Ba3CaMg2 (P4/mmm) by r²SCAN -> intrinsic resistivity at 300 K 56.2 μΩ·cm
InAuSn (F-43m) by r²SCAN -> intrinsic resistivity at 300 K 12.3 μΩ·cm
Mg2ScAg (F-43m) by r²SCAN -> intrinsic resistivity at 300 K 18.7 μΩ·cm
CaAuSi (P4/nmm), on the lattice of CaRhSi by r²SCAN -> intrinsic resistivity at 300 K 48.1 μΩ·cm
PtAuAgIn (P42/mmc) by GGA-PBEsol -> intrinsic resistivity at 300 K 9.2 μΩ·cm
V2CSi (Pmn21) by GGA-PBEsol -> intrinsic resistivity at 300 K 33.9 μΩ·cm
ZnGe (C2/m) by r²SCAN (remark: doubtful: it relaxed to a cell whose proportions differ from the given one's by over 8%) -> intrinsic resistivity at 300 K 17.1 μΩ·cm
W2Nb3C5 (P-6m2) by r²SCAN -> intrinsic resistivity at 300 K 44.0 μΩ·cm